formula  case  theory  remark  result
Al-Nb co-doped m-HfO2 (P21/c), 6.25 cat% Al and 6.25 cat% Nb  fully relaxed, single Hf28Al2Nb2O64 SQS  r2SCAN+rVV10  -  monoclinic angle 98.9 degrees; volume per cation site 33.81 Å³
pseudomorphic Mo film on Ir(100)  2 ML thick  r2SCAN+rVV10  -  work function 4.58 eV; shortest distance from the first layer to substrate Ir 2.69 Å; Bader charge per atom of the first layer 0.56 e; magnitude of the top layer's Hirshfeld spin moment per atom 0.00 μB; top layer's d-band centre relative to the Fermi level -0.16 eV
MoHCp adsorbed on Si-terminated hexagonal MoSi2(10-11)  -  rev-vdW-DF2  this method missed its lab check  formation energy (against Mo(s), CH4(g) and H2(g)) 3.81 eV
amorphous In-Ga-Zn oxide (In:Ga:Zn = 1:3:6)  Ga atom (bonded to 4 O; 3.57 Å from the defect) at interstitial H (charge +1; as a hydroxyl; nearest metals Zn at 2.4 Å, Ga at 2.5 Å, Zn at 2.6 Å, Zn at 2.8 Å and Zn at 2.9 Å)  r2SCAN  such values missed their lab check; a learned potential made the glass  quadrupole coupling C_Q of ⁷¹Ga 19.5 MHz; field-gradient asymmetry η 0.54
electron-impact ion-pair formation from gas-phase Ti(NH3) giving NH3⁺ + Ti⁻  -  PBE0-D3(BJ)//ωB97X-D3(BJ)  not checked against measurements  thermochemical threshold energy at 0 K 10.42 eV
gas-phase dissociative ionization e⁻ + AlH2(vinyl) → AlH(vinyl)⁺ + H + 2 e⁻  -  CCSD(T)//ωB97X-D3(BJ)  not checked against measurements  thermochemical threshold energy at 0 K 10.29 eV
a-InGaZnO4 model prepared by cooling at 270 K/ps  O atom (bonded to 1 In and 2 Ga; 2.79 Å from the defect) at an O vacancy holding two H (charge +2; as one H on metal and a hydroxyl; the missing O was bonded to 2 Ga and 1 Zn; nearest metals Ga at 1.8 Å, Zn at 1.9 Å, Ga at 2.4 Å, In at 2.8 Å and Zn at 3.6 Å)  r2SCAN  such values missed their lab check; a learned potential made the glass; includes a lasting rearrangement of the glass  quadrupole coupling C_Q of ¹⁷O -3.89 MHz; field-gradient asymmetry η 0.86
(110)-oriented silicon terminated with one hydrogen per topmost surface atom  reaction AsH3 → AsH2* + H* (opening one of the surface's Si-Si bonds), simulation cell cross-section 1.25 nm²  r2SCAN+rVV10  this method missed its lab check on barriers  activation barrier (from the adsorbed state) 2.17 eV; transition-state energy (relative to the separated reactants) 2.02 eV